DFT results

(cyclopentadienyl)tris(dimethylamido)hafnium adsorbed on a full inhibitor layer of HCOOH (bound by HCOOH + OH* → CHO2* + H2O; 4.1 per nm²) on amorphous SiO2 surface bearing 4.1 OH groups per nm² (surface cell area 1.45 nm²) was studied in transition-state theory on r2SCAN+rVV10 (remark: not checked against measurements; one patch of a glass that a learned potential made; the slab has a lower form; with estimated vibrations), where its log10 of the rate constant of molecular desorption in s⁻¹ (150 °C) equals 12.5.